First-principles data

Ag4SnBi (F-43m) by LDA => electronic density of states near the Fermi level (within about 0.4 eV) 0.330 states/eV per atom
lanthanum silver copper germanide (LaAgCuGe₂) (No. 119) by r²SCAN+SOC => electronic density of states near the Fermi level (within about 0.4 eV) 0.262 states/eV per atom
PtAg4Cu3 (Pmmm) by AM05 => electronic density of states near the Fermi level (within about 0.4 eV) 0.288 states/eV per atom
silver copper iodide (AgCu₂I₄) (No. 82) by GFN1-xTB (tight binding) => electronic density of states near the Fermi level (within about 0.4 eV) 1.460 states/eV per atom
intermetallic RuNi₂Cu (No. 8) by PBEsol => electronic density of states near the Fermi level (within about 0.4 eV) 1.364 states/eV per atom, DOS spin polarization near E_F -14.09 %, maximum local spin moment 0.360 Bohr magnetons
TaPd12Sn3 (P4/mmm), Al substituting for Sn (site 2 of 2), 1 in 6 by r²SCAN+SOC => electronic density of states near the Fermi level (within about 0.4 eV) 0.227 states/eV per atom
GeSc₄Se₃ (No. 139), neutral Sc interstitial (Scᵢ), 32-atom cell by N12 => electronic density of states near the Fermi level (within about 0.4 eV) 0.501 states/eV per atom
intermetallic IrSn (No. 164), Si at the Sn position (Si_{Sn}), 1 in 18 by r²SCAN+rVV10 => electronic density of states near the Fermi level (within about 0.4 eV) 0.352 states/eV per atom
WMo2CrN4 (P-6m2), neutral W vacancy, 32-atom cell by optB88-vdW => electronic density of states near the Fermi level (within about 0.4 eV) 0.519 states/eV per atom
copper aluminum sulfide (Cu₃AlS₄) (No. 121), Te at the S position (Te_{S}), 1 in 16 by HSEsol => electronic density of states near the Fermi level (within about 0.4 eV) 0.467 states/eV per atom
lanthanum gold silicide (LaAu₆Si₂) (No. 123), neutral Si vacancy (V_{Si}), 36-atom cell by PBEsol => electronic density of states near the Fermi level (within about 0.4 eV) 0.354 states/eV per atom
V3Co (Pm-3n), Cu substituting for Co, 1 in 8 by PBEsol => electronic density of states near the Fermi level (within about 0.4 eV) 1.104 states/eV per atom
calcium nickel silver carbide (Ca₂NiAgC) (No. 123) by PBEsol => electronic density of states near the Fermi level (within about 0.4 eV) 0.388 states/eV per atom
intermetallic Ir₄PtAl₅ (No. 123) by SG4 => electronic density of states near the Fermi level (within about 0.4 eV) 0.221 states/eV per atom
intermetallic PtAu₃ (No. 187), Ag at the Pt position (Ag_{Pt}), 1 in 9 by HISS (remark: doubtful) => electronic density of states near the Fermi level (within about 0.4 eV) 0.332 states/eV per atom
titanium gallium carbide (Ti₂GaC) (No. 160), Si at the C position (Si_{C}), 1 in 7 by optPBE-vdW => electronic density of states near the Fermi level (within about 0.4 eV) 0.473 states/eV per atom
calcium copper platinum germanide (Ca₂Cu₄PtGe₃) (No. 115), neutral Pt on the Ge site (Pt_{Ge}) (4-fold site), 30-atom cell by HSE06 => electronic density of states near the Fermi level (within about 0.4 eV) 0.321 states/eV per atom
SrCa3Rh (R-3m), Cd substituting for Ca, 1 in 21 by r2SCAN => electronic density of states near the Fermi level (within about 0.4 eV) 0.723 states/eV per atom
Ca2Cu3NiAs4 (P-4m2), neutral Cu vacancy (5-fold site), 30-atom cell by PBEsol => electronic density of states near the Fermi level (within about 0.4 eV) 0.414 states/eV per atom
zirconium lead selenide (Zr₅Pb₃Se) (No. 193), neutral Se vacancy (V_{Se}), 36-atom cell by r2SCAN => electronic density of states near the Fermi level (within about 0.4 eV) 0.498 states/eV per atom
As₂SbSn₄ (No. 121), In at the Sb position (In_{Sb}), 1 in 5 by HSE12 => electronic density of states near the Fermi level (within about 0.4 eV) 0.205 states/eV per atom
Ag2GaGeTe4 (I-4), neutral Ga vacancy, 32-atom cell by SG4 => electronic density of states near the Fermi level (within about 0.4 eV) 0.277 states/eV per atom
intermetallic Hf₂NiCu₃Al₂ (No. 156), W at the Hf position (W_{Hf}) (14-fold site), 1 in 8 by optB88-vdW => electronic density of states near the Fermi level (within about 0.4 eV) 0.428 states/eV per atom
lithium copper manganese selenide (LiCu₃MnSe₄) (No. 215), neutral Mn on the Li site (Mn_{Li}), 36-atom cell by PBEsol => electronic density of states near the Fermi level (within about 0.4 eV) 0.400 states/eV per atom, DOS spin polarization near E_F 80.99 %, total spin moment m_s of the cell 18 Bohr magnetons, maximum local spin moment 3.861 Bohr magnetons
zirconium titanium vanadium nitride (ZrTi₂VN₄) (No. 22), neutral vanadium vacancy (Vac_{V}), 32-atom cell by r²SCAN+rVV10 => electronic density of states near the Fermi level (within about 0.4 eV) 0.358 states/eV per atom, DOS spin polarization near E_F -3.63 %, total spin moment m_s of the cell 1.411 Bohr magnetons, maximum local spin moment 1.690 Bohr magnetons
yttrium copper arsenide (YCu₄As₂) (No. 136) by PBEsol => electronic density of states near the Fermi level (within about 0.4 eV) 0.272 states/eV per atom, Voigt–Reuss–Hill shear modulus 48.21 GPa, E_VRH 127.8 GPa, elastic constant C11 169.8 GPa, elastic constant C12 106.4 GPa, elastic constant C13 85.15 GPa
calcium lanthanum telluride (CaLa₃Te₄) (No. 65) by MVS => electronic density of states near the Fermi level (within about 0.4 eV) 0.585 states/eV per atom
Ca2PtNi3 (R-3m) by MS2 => electronic density of states near the Fermi level (within about 0.4 eV) 0.787 states/eV per atom
intermetallic Hf₂Pd₃In (No. 164), Cd at the In position (Cd_{In}), 1 in 6 by HSE06 => electronic density of states near the Fermi level (within about 0.4 eV) 0.466 states/eV per atom
intermetallic NiCuAl₂ (No. 225), Au at the Cu position (Au_{Cu}), 1 in 8 by HISS => electronic density of states near the Fermi level (within about 0.4 eV) 0.169 states/eV per atom
Ag₇SeTe₃ (No. 8), neutral Te on the Ag site (Te_{Ag}) (site 2 of 5), 33-atom cell by PBEsol => electronic density of states near the Fermi level (within about 0.4 eV) 0.352 states/eV per atom
C₄Ge₇Si (No. 156) by GFN1-xTB (tight binding) => electronic density of states near the Fermi level (within about 0.4 eV) 0.173 states/eV per atom